Calculated properties

cubic RuAl (space group Pm-3m), free-standing 0.63 nm thick (110) film, 3-atomic-layer slab, ordered H adsorption on the top side at a coverage of 7.9 × 10¹⁴ atoms/cm², conduction along [001] at 300 K | DFT-r2SCAN (remark: not checked against measurements; magnetic here, unlike the bulk, perhaps spuriously; functionals differ widely on its moments) | ballistic conductance per width: 7.76 G₀/nm | ballistic conductance per cross-sectional area: 0.951 ×10¹⁵ S/m² | ratio to the bulk's ballistic conductance per area: 0.750 | ratio to the bulk's conductivity (at the same constant relaxation time): 0.594 | share of the ballistic conductance in the majority spin channel: 53 % | ratio to the clean film's ballistic conductance (along the same crystal direction): 0.928
the fcc Cu(111) / 3 atomic planes of N-terminated rock-salt TiN(111) / hcp Ru(0001) junction, listed from the bottom up, matched at 13:9:12 surface cells, strained by up to 2.5%, each crystal's close-packed rows turned from the last one's by 14° then 30° | r2SCAN + Landauer transport (remark: this method missed its lab check on sharp joins of pure metals; an idealized interface) | specific resistance: 5.24 fΩ m² | mean electron reflection probability (incident from the lower Cu): 85.0 % | mean electron reflection probability (incident from the upper Ru): 90.3 % | Landauer conductance per area: 0.1673 ×10¹⁵ S/m²
pristine iridium (111) substrate, O atom (in C4O4W; bonded to C; O-C 1.15 Å; one of 3 alike) of reacted W(CO)6 (split into C4O4W (on Ir) and 2 × CO (on Ir)), 0.98 nm⁻² coverage | r2SCAN+rVV10 (remark: other products may be lower) | height above the adsorbate-free surface's top heavy atom: 3.4 Å
bare Mo(110) vs. AlN(0001) with every outermost Al atom capped, NH$_{2}$:NH$_{3}$ = 3:1, initial uptake of MoCl5 after the inhibitor bis(dimethylamino)dimethylsilane (100 Pa; a layer with a one-molecule gap in each cell wherever it stays), precursor partial pressure 10 Pa | transition-state theory on r2SCAN+rVV10 (no better than guessing on published processes) (remark: this method missed its lab check on sticking probabilities; first steps on ideal surfaces, not a film's selectivity; this approach missed its lab check on selectivity; uptake on AlN may be too low; uptake on Mo(110) is rough) | log10 of the uptake rate on Mo(110) over that on AlN (250 °C): 3.2 | log10 of the uptake rate on Mo(110) over that on AlN (400 °C): 3.6 | log10 of the uptake rate on Mo(110) over that on AlN (550 °C): 3.8